formula; space group; case; experiment; theory; remark; result
tantalum rhenium germanide (TaReGe); Ima2; compare: mixture; -; RPBE; -; "RPBE equilibrium volume 16.13 Å3/atom; energy of formation E_f at the RPBE level -0.150 eV per atom"
Na2Sb3F11; C2/m; -; -; r2SCAN+rVV10; -; ΔEf -2.57 eV per atom
magnesium tin fluoride (Mg2SnF6); C2; -; -; HSE06 hybrid DFT; -; ΔEf -3.17 eV per atom
iridium oxide (IrO3); R-3c; -; -; r2SCAN meta-GGA; -; "degree of spin polarisation of a current flowing in the best direction 0.0 %; maximum altermagnetic spin splitting 0.00 eV; average altermagnetic (AM) splitting of opposite-spin bands 0.000 eV"
Cs2NiAs2; Cmcm; -; -; r2SCAN meta-GGA; -; mean atomic volume 33.1 Å3/atom
ScMn4Ga8; I4/mmm; -; -; r2SCAN meta-GGA; the magnetic order is undecided; "maximum on-site magnetic moment 2.74 μ_B; magnetisation μ0M 0.60 T; abs(P(EF)) 37 %; FM stabilisation energy against the most favourable competing order 3 meV per magnetic atom"
CoZn intermetallic; Fd-3m; -; -; r2SCAN meta-GGA; -; "D_calc 8.48 g/cm3; atomisation energy per atom 3.06 eV per atom; N(EF) 0.44 per eV per atom"
rubidium potassium gallium fluoride (Rb2KGaF6); R3; -; -; r2SCAN meta-GGA; -; magnetic moment per atom 0.00 Bohr magnetons per atom
silver mercury fluoride (AgHgF8); P-1; -; -; GGA-PBE; -; "maximum on-site magnetic moment 0.25 μ_B; magnetisation μ0M 0.07 T; abs(P(EF)) 93 %; FM stabilisation energy against the most favourable competing order 2 meV per magnetic atom"
α-NaOH; Cmcm; -; -; evGW0 from r2SCAN; -; smallest direct gap from eigenvalue self-consistent GW0 7.27 eV
LuScNi2Sn intermetallic; Pmmn; -; -; r2SCAN meta-GGA; -; mean atomic volume 17.9 Å3/atom
sodium calcium iron fluoride (NaCaFeF6); P312; -; -; r2SCAN+U; -; mean atomic volume 13.1 Å3/atom
Ta3PdH3; Pmma; -; -; GGA-PBE; -; ΔEf -0.16 eV per atom
PbCO3; R3m; -; PbCO3 (Pnma): static permittivity 18.6 (298 K, at 100 MHz); r2SCAN+rVV10; -; static relative permittivity 30.1
Ba2TbSbO6; Fm-3m; -; -; r2SCAN meta-GGA; -; "D_calc 7.14 g/cm3; energy above the convex hull of competing phases -106 meV atom⁻¹"
CsSr2Br4Cl; I4/mcm; -; -; r2SCAN+rVV10; -; ΔEf -2.43 eV per atom